Computed values

compound	symmetry	system	theory	remark	substitution energy E_sub [eV]
ZrTa2C3	P-3m1	N substituting for C (site 2 of 4), 1 in 18	r²SCAN	-	-1.5
Al3MgB8	P6/mmm	Pb-on-Mg substitution, on 1 of 4 sublattice sites	optB86b-vdW	doubtful: it includes the strain energy of another functional's geometry	4.1